First-principles data

At the PBEsol level, Ti2In (space group Cmcm) (-1.5% biaxial strain in the (001) plane) shows a computed band gap of 0.00 eV. At the HSE06 level, chalcopyrite-type CuPN2 (+0.8% uniaxial strain along [001]) shows a computed band gap of 3.46 eV. According to PBEsol, Ti3Nb2Pd (space group P4/mmm) has a computed band gap of 0.00 eV. At the HSE06 level, ordered KCl0.2I0.8 (space group Immm) shows a computed band gap of 4.84 eV. According to r2SCANh, Rb2SeCl4IBr (space group I4mm) (+1.2% biaxial strain in the (110) plane) has a computed band gap of 2.47 eV. According to r²SCAN, ordered HgSe0.75S0.25 (space group Amm2) (-4.5% uniaxial strain along [010]) has a computed band gap of 0.00 eV. When unstrained CdS (sphalerite, F-43m) is measured, the band gap is 2.42 eV (298 K). At the PBEsol+D3 level, zinc blende cadmium sulfide (space group F-43m) (+1.5% shear strain between [110] and [001]) shows a computed band gap of 0.87 eV. At the r2SCAN+SOC level, Nb2W5 (space group R-3m) (+1% biaxial strain in the (0001) plane) shows a computed band gap of 0.00 eV. At the DD-PBE0 level, ordered Hf0.25Zr0.75O2 (space group P2/m) shows a computed band gap of 5.74 eV. According to HSE12s, Hf4N (space group Cmmm) has a computed band gap of 0.00 eV. According to MS2, tungsten dioxide (space group Fm-3m) (-0.5% biaxial strain in the (001) plane) has a computed band gap of 0.00 eV. According to HSE06, ordered Ba0.5Sr0.5 (space group Fd-3m) has a computed band gap of 0.00 eV.